thallium indium selenide TlInSe2 (I-42d), (100) facet | r2SCAN+rVV10 (remark: perhaps lowered by a distortion) | surface energy γ 0.44 J/m^2
Ba2PdH4 (Pnma), (110) surface | r2SCAN+rVV10 (remark: perhaps lowered by a distortion) | surface energy γ 0.59 J/m^2
bismuth aluminum telluride BiAl3Te6 (P-31c), (30-31) facet | r2SCAN | surface energy γ 0.21 J/m^2
YNi4As2 (P42/mnm), (110) surface, no spin | r2SCAN | surface energy γ 1.52 J/m^2
thorium ruthenium silicide ThRu2Si2 (Fddd), (111) facet | r2SCAN | surface energy γ 1.62 J/m^2
(CO2)2(SO3) (C2), (100) facet | r2SCAN+rVV10 | surface energy γ 0.12 J/m^2
GaSi3C3N (Pm), (010) facet | r2SCAN | surface energy γ 2.69 J/m^2
Sr4Ag3As3I2 (R3m), (0001) facet | PBEsol | surface energy γ 0.01 J/m^2
calcium terbium aluminum telluride CaTbAlTe4 (Pnma), (111) facet | r2SCAN+rVV10 | surface energy γ 0.59 J/m^2
potassium sodium gold oxide KNa2AuO2 (Pnnm), (110) facet, alternative termination | r2SCAN (remark: may be polar) | surface energy γ 0.81 J/m^2
Cu-Tl-Pb compound CuTl2Pb2 (P4bm), (100) facet | r2SCAN | surface energy γ 0.28 J/m^2
calcium rhenium oxide CaRe2O8 (I-4), (100) facet | r2SCAN | surface energy γ 0.36 J/m^2